C–O bond scission in CO* to give C* + O* on the Ir(211) surface precovered with 9.1 CO/nm², 1.09 nm² cell; rev-vdW-DF2; C-O distance in the transition state (breaking bond) 2.17 Å; magnitude of the transition state's imaginary frequency (rigid slab) 365 cm-1; net Bader charge on the adsorbate in the transition state -1.04 e; zero-point correction to the forward barrier -0.09 eV